- Cs2GeTe4 in Pnma, No. 62, temperature: 300: Boltzmann equation in PET-MAD, on a structure that the potential relaxed and DFT didn't relative coherence contribution to the lattice thermal conductivity at room temperature (BTE, machine-learned potential) 25.17 %, 4ph share of the total scattering rate of heat-carrying phonons at room temperature (phonon BTE with an ML potential) 10.0 %, phonon mean free path at 50% cumulative lattice thermal conductivity at room temperature (BTE, machine-learning potential) 9.8 nm, a-axis lattice thermal conductivity at room temperature (BTE, machine-learned potential) 0.24 W/m-K, lattice thermal conductivity along the b axis at room temperature from the Boltzmann transport equation with a machine-learning potential 0.47 W/m-K, lattice contribution to the c-axis thermal conductivity at room temperature from Boltzmann transport theory with a machine learning potential (MLP) 0.30 W/m-K
- Ag3Pd4 in Immm, No. 71, (001) face: DFT (r2SCAN) E_surf 1.4 J m-2
- CInZr2 MAX phase: isotropic Eliashberg theory in r2SCAN isotropic Migdal–Eliashberg critical temperature 0.0 K
- AlBeTa4 in P4/mcc, No. 124, (201) face: DFT (r2SCAN) E_surf 3.0 J m-2